Calculated properties

At the r2SCAN+rVV10//rev-vdW-DF2 level, the dissociation of adsorbed CH$_{3}$CH$_{2}$I into adsorbed CH$_{2}$CH$_{2}$I and H on CH$_{2}$CHCHCH$_{2}$-precovered Mo(110) (1.8 CH$_{2}$CHCHCH$_{2}$ per nm²) (1.12 nm² of surface per periodic cell) (remark: the same calculation in rev-vdW-DF2 missed its lab check on clean surfaces' barriers; the layer has a lower arrangement that the search missed; any barrier to entering the layer is left out; the saddle is mainly another motion than the bond's breaking; further bonds break past the saddle) shows an E$_{TS}$ relative to the gas-phase reactant of -1.30 eV. At the PBEsol level, Ni replacing Sc at the coincidence interface between Al$_{3}$Sc(111) and Ti(0001) (solute coverage 1 atom per 0.87 nm², 1:4 coincidence cell, 0° rotation, Ti strained -1.6% and -1.6%) (remark: not checked against measurements; an idealized interface, with no sites tried inside the Ti) shows a segregation energy at the most stable site, relative to a substitutional site in bulk Al$_{3}$Sc (negative = favorable segregation) of -1.00 eV. At the PBEsol ΔSCF on r2SCAN+rVV10 geometries level, a Cl atom (in Cl4Mo; bonded to Mo) of the adsorbed product of the step MoCl5 → MoCl4* + Cl* on bare Ir(111) (coverage 0.98 per nm²) (remark: its lab check passed, but had no case like this; the product may have lower forms) shows a Cl 2p3/2 binding energy (referenced to the Fermi level, calibrated to one measured line) of 197.90 eV. At the r2SCAN + harmonic transition-state theory level, chlorine interstitial migration in NbC (space group #225) (Cl_C at rest (C ejected), p(HCl) = p(H$_{2}$) = 1 bar, infinite dilution, compound formation suppressed) (remark: not checked against measurements; the defect's cell may have distorted, which slightly raises its energy; the small cell strains the interstitial, raising its energy; the small cell strains the saddle, raising its energy; a lower path may have been missed; reaching this path from the most stable site may cost more) shows a log10 P (permeability in atoms/m/s, T = 100 °C) of -142.4, a log10 P (permeability in atoms/m/s, T = 400 °C) of -71.3 and a log10 P (permeability in atoms/m/s, T = 800 °C) of -38.3. At the r2SCAN-D4//ωB97X-D3(BJ) level, HfFI$_{3}$ + HF → HfF$_{2}$I$_{2}$ + HI (gas-phase protonolysis) (remark: the same calculation in ωB97M-V missed its lab check on transition metals' reaction enthalpies) shows an enthalpy change from reactants to products at 298 K of -44.1 kJ mol⁻¹. At the PBEsol ΔSCF on r2SCAN+rVV10 geometries level, a surface O atom (bonded to H and 2 Al, and to Sn of the adsorbate; donating 2 H bonds to O; level with the adsorbate-free surface's top heavy atom) beside intact adsorbed SnCl2 on hydroxylated α-Al2O3(0001), with 15.3 bridging OH per nm² (coverage 0.73 per nm²) (remark: its lab check passed, but had no case like this) shows an O 1s BE (vs. E$_{vac}$ of the adsorbate-free surface, one-point calibration to experiment) of 536.07 eV and an O 1s CLS relative to the substrate component of 1.73 eV. At the ωB97M-V//ωB97X-D3(BJ) level, Sn(CH$_{3}$)$_{2}$(NH$_{2}$)$_{2}$ + NH$_{3}$ → Sn(CH$_{3}$)(NH$_{2}$)$_{3}$ + CH$_{4}$ (gas-phase protonolysis) (remark: this method missed its lab check on activation energies) shows a H(TS) − H(separated reactants) at 298 K on the singlet (S = 0) surface of 154.9 kJ mol⁻¹. At the r2SCAN level, an O vacancy holding one H in amorphous In-Mg oxide (In:Mg = 5:1) (Fermi level at the conduction band minimum, against ½O2 and ½H2) (remark: a learned potential made the glass; not checked against measurements; only 6 of 12 sites gave a value; some of its traps are shallow in r2SCAN, and may ionise in a larger cell) shows a standard deviation of the formation energy over sites, charge state -1 of 0.80 eV. At the HSE06 on r2SCAN geometries level, a Zn atom (bonded to 3 O; to 4 O without the defect; 1.63 Å from the defect) at an O vacancy (charge 0; the missing O was bonded to 2 In and 1 Zn; nearest metals Zn at 1.6 Å, In at 1.7 Å, In at 1.8 Å, In at 3.3 Å and Zn at 3.6 Å) in In-Zn-O in the amorphous phase (In:Zn at. ratio 1:2) (remark: such values missed their lab check; a learned potential made the glass) shows a C_Q (e²qQ/h) of ⁶⁷Zn of -10.0 MHz. At the RPBE//rev-vdW-DF2 level, SiH$_{3}$SiH$_{2}$(ads) → SiH$_{3}$(ads) + SiH$_{2}$(ads) on Mo$_{3}$Si(110) (Si termination, Si precoverage 14.8 nm⁻²) (1.35 nm² of surface per periodic cell) (remark: the surface itself rearranges; an adsorbed state may be short-lived; the layer has a lower arrangement that the search missed) shows a reverse activation energy relative to the separately adsorbed products of 1.45 eV. At the RPBE on rescaled r2SCAN geometries level, the Cl-H complex (off-center substitutional Cl at the Ru site, interstitial H) in Ru (space group #194) (96-atom host supercell) (remark: not checked against measurements; may include binding to the vacancy beside Cl; only an order of magnitude, with no vibrational entropy) shows a base-10 logarithm of the mass-action constant for pair formation at 100 °C (dilute solution, concentrations per host atom) of 4.4 and a base-10 logarithm of the mass-action constant for pair formation at 400 °C (dilute solution, concentrations per host atom) of 2.7. At the LDA level, perovskite SrHfO3 with 2 Sn for Hf in 8 formula units (one quasi-random cell, stress-free, space group P21/m, pseudocubic axes a ≤ b ≤ c) (remark: not checked against measurements) shows a lattice parameter a of 4.026 Å, a lattice parameter b of 4.030 Å, a cell length c of 4.032 Å, a volume per f.u. of 65.40 Å^3, a mean angle subtended at a shared anion by adjacent octahedral cations of 156.0 degrees and a maximum absolute deviation of the lattice angles α, β, γ from 90° of 0.4 degrees. According to r2SCAN on HSE06 geometries, the $\mathrm{N_{C}}$-$\mathrm{S_{C}}$ complex in diamond (C) (charge +2, spin 1/2, about C3v symmetry, nucleus: C with 4 C at 1.52 to 1.55 Å, 4.26 Å from the atom with the most spin, mean of 3 alike) has a ∫(ρ↑ − ρ↓) dV over the atom's Voronoi cell of 0.019 electrons. According to PBEsol (partly with r2SCAN force constants) + T-matrix and Boltzmann transport, vanadium replacing carbon in 3C-SiC (defect charge +1, 2S = 2, off-center V (vacancy-interstitial-like geometry), n$_{def}$ = 1×10²⁰ cm⁻³, phonon-carrier scattering not included) (remark: the same calculation in r2SCAN missed its lab check on dopants that give free carriers; the defect's scattering is probably a little low; leaves out scattering by the defect's spin or reorientation; sensitive to a small gap between the defect's levels) has an average phonon-defect relaxation rate 1/τ at 2 THz, force-constant change only of 1.3 ns⁻¹, an average phonon-defect relaxation rate 1/τ at 3 THz, force-constant change only of 16 ns⁻¹, an average phonon-defect relaxation rate 1/τ at 4 THz, force-constant change only of 240 ns⁻¹, an average phonon-defect relaxation rate 1/τ at 6 THz, force-constant change only of 160 ns⁻¹, an average phonon-defect relaxation rate 1/τ at 8 THz, force-constant change only of 190 ns⁻¹ and an average phonon-defect relaxation rate 1/τ at 12 THz, force-constant change only of 190 ns⁻¹. At the HSE06-D3(BJ)//r2SCAN+rVV10 level, the reaction O-Sn(OMe)3* + H2O → O-Sn(OH)(OMe)2* + MeOH (co-reactant's ligand exchange; following O-H* + Sn(OMe)4 → O-Sn(OMe)3* + MeOH; the grafted Sn is bonded to two O of the surface) on hydroxylated bixbyite In$_{2}$O$_{3}$(111), OH_br density = 3.4 nm⁻² (br = bridging) (cell cross-section 1.78 nm² parallel to the surface) (remark: r2SCAN+rVV10 missed its lab check on barriers; the barrier may be largely the molecule's release from another site) shows an E$_{a}$ (relative to the adsorbed state) of 1.02 eV, an apparent barrier referenced to separated reactants of -0.18 eV, a reverse barrier from the adsorbed products of 0.04 eV and a max(E$_{j}$ − E$_{i}$) over all states i and later states j of the reaction path, including the desorbed state of 1.32 eV. At the DD-r2SCAN level, the $\mathrm{As_{N}}$-$\mathrm{As_{N}}$ complex in wurtzite GaN (spin magnetic moments of 0 and 1 μB in charge states +2 and +1, respectively) (remark: such values missed their lab check) shows a vertical photoluminescence energy for electron capture at charge +2 of 1.42 eV, a Franck-Condon photoionization energy for electron release from charge +1 of 3.28 eV, a vertical PL energy, valence band hole captured by the defect at q = +1 of 0.41 eV and an E$_{opt}$ (vertical), hole photoionization to the valence band from charge +2 of 2.27 eV. According to r2SCAN, an N dangling bond (backed by two Si) with added H near the interface of Si$_{3}$N$_{4}$ on the polar faces of Al$_{0.25}$Ga$_{0.75}$N (amorphous Si$_{3}$N$_{4}$ on Al$_{0.25}$Ga$_{0.75}$N(000$\bar{1}$) (N face), interface no. 2, 1.8 Å from the interface into the Si$_{3}$N$_{4}$) (remark: one site in one model; shallow levels aren't counted; a lower structure may be missing) has a q (E$_{VBM}$ ≤ E$_{F}$ ≤ E$_{CBM}$, Al$_{0.25}$Ga$_{0.75}$N) of 0.00 e. According to LDA, polar orthorhombic (Pca21) Hf0.75Zr0.25O2 with Sc on 6.25% of the cation sites and compensating vacancies on 1.56% of the O sites (stress-free, one quasi-random Hf23Zr7Sc2O63 cell, uniform polarization reversal with oxygen crossing the cation planes, through Pbcm) (remark: not checked against measurements) has a ferroelectric switching energy barrier of 156.2 meV per formula unit, an energy of the switched state relative to the initial state, with the dopant sites unchanged of 0.9 meV per formula unit and a switched charge density along c divided by two (P$_{s}$) of 66.8 μC cm⁻². According to HSE06 on r2SCAN geometries, an O atom (bonded to 2 Ga and 2 Zn at 1.87 to 2.29 Å) in a-In–Ga–Zn–O with cation ratio In:Ga:Zn = 1:1:2 (sample 8, generated by quenching, no defect introduced) (remark: such values missed their lab check; a learned potential made the glass) has a ¹⁷O NMR quadrupolar coupling parameter C_Q of 3.95 MHz. According to r2SCAN, an O atom (bonded to 2 Ga and 1 Zn at 1.82 to 2.06 Å) (the higher in coupling of 2 such) in Ga-Zn-O in the amorphous phase (Ga:Zn at. ratio 5:1) (sample 4, generated by quenching, no defect introduced) (remark: such values missed their lab check; a learned potential made the glass) has a ¹⁷O NMR quadrupolar coupling parameter C_Q of 4.52 MHz and a η (EFG) of 0.29. According to r2SCAN-D4/SMD//B3LYP-D4, the aqueous cleavage of the Si-C bond of SiF3-CH2OH (a cluster model of a low-k film, as made or after a plasma) by F⁻ (3 further explicit waters, etchant at 1 mol/L, associative path) (remark: this method missed its lab check) has a ΔG‡ at 25 °C (maximum rise in G from the reactants or any prior minimum) of 109.4 kJ mol⁻¹ and a log10 of the Eyring rate constant per bond (s⁻¹) at 25 °C and 1 M etchant of -6.4. At the HSE06 on r2SCAN geometries level, 4H-SiC (P63mc) with S on 1.56% of the Si sites (7.6×10²⁰ cm⁻³) (periodic array of neutral dopants, site beside 4 C (hexagonal), at the undoped r2SCAN lattice, site symmetry m, no spin-orbit coupling) (remark: not checked against measurements; another form is close in energy, and other methods may prefer it; other states lie between the host-like edges) shows a theoretical energy gap change due to doping, between the band edges of host character of -0.059 eV and a theoretical energy gap between the highest occupied and lowest unoccupied bands of the doped cell on the k-point mesh of 1.712 eV. At the B3LYP-D4/C-PCM with 12 explicit outer waters level, aqueous [Hg(C6H5N3)(H2O)5]²⁺ (octahedral, singlet, ligand bound by 1 ring N, protonated at ring N; ligand, in any protonation state: benzotriazole) shows a mean length of the bonds between Hg and the ligand's endocyclic N of 2.189 Å, an average mercury–water bond length of 2.501 Å, a number of H-bonds donated to outer-shell waters of 10 and a total number of HBs accepted from the outer solvating waters of 4. At the binary-encounter-Bethe (BEB) theory on Hartree-Fock orbitals with an ωB97M-V threshold level, gaseous BH(OEt) (name: ethoxohydridoboron) (remark: this method missed its lab check) shows a peak total electron-impact ionisation cross-section of 8.86 Å². According to HSE06 on r2SCAN geometries, a Ga atom (bonded to 3 O; to 4 O without the defect; 2.37 Å from the defect) at an O vacancy (charge 0; the missing O was bonded to 1 In and 2 Ga; nearest metals Ga at 1.6 Å, In at 1.9 Å, Ga at 2.4 Å, Zn at 2.8 Å and In at 3.6 Å) in a-In–Ga–Zn–O with cation ratio In:Ga:Zn = 1:2:1 (remark: such values missed their lab check; a learned potential made the glass) has a ⁷¹Ga quadrupolar coupling constant C_Q of 66.5 MHz. At the HSE06 level, the near-interface V_Ga-3H complex at Al$_{2}$O$_{3}$ on GaN(0001) (interface 1 (Al$_{2}$O$_{3}$ on Ga-polar GaN(0001)), 0.8 Å into the GaN) (remark: one site in one model; a metastable level; the defect moves or rebonds away from this site; includes a wider rearrangement of the stack; an unsure charge correction; this method missed its lab check) shows a +4/+3 trap level above the GaN valence band edge of 1.06 eV. According to r2SCAN with half a core hole, an O atom (neighbours Ga at 1.90 Å (which has 4 O), In at 2.11 Å (5 O), In at 2.22 Å (6 O), Ga at 2.34 Å (6 O)) in In-Ga-O in the amorphous phase (In:Ga at. ratio 1:1) (defect-free quenched configuration #6, spectral broadening 1 eV, measured ZnO peak used as the energy calibration standard) (remark: such values missed their lab check; a learned potential made the glass) has an oxygen K-edge photoabsorption onset (defined by σ reaching 0.25 Mb) of 531.75 eV, an intensity-weighted mean energy of the O K-edge absorption (528–548 eV) of 538.69 eV, a position of the 1st of 4 absorption peaks at the O K edge of 534.2 eV, a position of the 2nd of 4 oxygen K-edge absorption peaks of 537.1 eV, an O K-edge absorption peak energy (3rd of 4 peaks) of 540.3 eV and a X-ray absorption peak energy E$_{p}$ (O K edge, 4th of 4 peaks) of 542.8 eV. According to r2SCAN with HSE06 band edges, interstitial Au in rhombohedral BaTiO3 (space group R3m) (in the growth that favours it most, with chemical potentials relative to the elements of 0 eV for Au) (remark: a lower state may be missing; not checked against measurements) has a formation energy at the VBM for charge state +3 of -0.26 eV, a formation energy at the VBM for charge state +2 of 2.24 eV, a formation energy at the VBM for charge state +1 of 4.28 eV and a defect formation enthalpy with the Fermi energy at midgap of 5.67 eV. At the r2SCAN ΔSCF on HSE06 geometries level, a Zr atom (bonded to 6 O at 2.05 to 2.22 Å and 1 Cl at 2.40 Å; bonded to the added Cl; 1.7 Å into the orthorhombic Hf0.5Zr0.5O2 from the interface) at an O vacancy with added Cl (charge +1; 0.6 Å into the orthorhombic Hf0.5Zr0.5O2 from the interface) in a stack of o-Hf$_{0.5}$Zr$_{0.5}$O$_{2}$(100) on a-SiO$_{2}$ (remark: atoms' shifts narrowly missed their lab check; one small model of the interface; the alloy is an ordered stand-in) shows a change in the same atom's Zr 3d binding energy on introducing the defect of 0.42 eV. According to LDA, tetragonal (P42/nmc) ZrO2 with uncompensated vacancies on 1.56% of the O sites (clamped to the polar phase's (001) plane at +2% biaxial strain, in its own lowest orientation, Zr32O63 cell) (remark: the same calculation in r2SCAN+rVV10 missed its lab check; the tetragonal cell is distorted, and is tetragonal only on average) has a film energy relative to the polar orthorhombic phase (Pca2_1) film of -17.0 meV per formula unit. At the r2SCAN ΔSCF on r2SCAN+rVV10 geometries level, an O atom (bonded to C and Si; one of 3 alike) of intact adsorbed (3-aminopropyl)triethoxysilane on Cu(111) (clean surface) (0.67 nm⁻² coverage) (remark: its lab check passed, but had no case like this; the hole is probably overscreened in this small cell) shows an O 1s binding energy (referenced to the Fermi level, calibrated to one measured line) of 532.26 eV. According to r2SCAN, an O atom (neighbours In at 2.06 Å (which has 5 O), In at 2.10 Å (5 O), In at 2.15 Å (6 O)) in In-Zn-O in the amorphous phase (In:Zn at. ratio 5:1) (sample 3, generated by quenching, no defect introduced) (remark: not checked against measurements; a learned potential made the glass) has an O 1s binding energy shift without final-state effects, relative to the O average in the defect-free film of -0.10 eV.